DFT results

Task: estimate the r2SCAN+U+rVV10 result for Na2VI4 (I41/amd, no. 141).
Answer: formation energy per atom -1.11 eV atom⁻¹

Task: estimate the r2SCAN+rVV10 result for RhO(CO2)2 (P63/mmc, no. 194) (remark: the magnetic order is undecided).
Answer: maximum atomic magnetic moment μ_max 1.05 Bohr magnetons, μ_0M_s 0.16 T, absolute value of the spin polarization at EF 27 % and magnetic energy difference ΔE = E_other − EFM (lowest-energy other order) 0.0 meV per magnetic atom

Task: estimate the DFT (r2SCAN) result for Mn2Co5Sb (Amm2, no. 38).
Answer: cell volume per atom 12.6 Å3/atom

Q: What does DFT (r2SCAN) give for AlSi6 (R-3m, no. 166)?
A: The cell volume per atom is 21.5 Å3/atom.